Calculated properties

- scandium-doped ZrO$_{2}$ in the polar Pca2_1 phase, Sc on 6.25% of cation sites with compensating V_O on 1.56% of O sites, (001) layer, -2% biaxial strain, one quasi-random Zr$_{30}$Sc$_{2}$O$_{63}$ structure, lowest polarization-inversion path found with no constraint on the path, 32 formula units: HSE06 on r²SCAN+rVV10 geometries computed bandgap (at the transition state) 5.1 eV
- a free-standing (101) film of 12 cation layers cut from polar orthorhombic (Pca21) ZrO2, polar axis c, with 1 × (OH⁻ added on the positive face and H⁺ added on the negative face) per 37 Å² cell: r²SCAN+rVV10 (remark: not checked against measurements) average Bader charge on the cations of cation plane 7, counting from the surface with positive polarization charge 2.68 e, average Bader charge on the cations of cation plane 8, counting from the surface with positive polarization charge 2.68 e, average Bader charge on the cations of cation plane 9, counting from the surface with positive polarization charge 2.68 e, average Bader charge on the cations of cation plane 10, counting from the surface with positive polarization charge 2.68 e, average Bader charge on the cations of cation plane 11, counting from the surface with positive polarization charge 2.68 e, average Bader charge on the cations of cation plane 12, counting from the surface with positive polarization charge 2.61 e